orthorhombic Cu2GeSe3: calculated and measured properties

Transverse speed of sound
- lab: 2.41 km/s (298 K, ultrasonic)
- calculated, r²SCAN: 2.27 km/s
- calculated, PET-OMAD-S (machine-learned potential): 2.047 km/s
- calculated, GGA-PBEsol: 2.196 km/s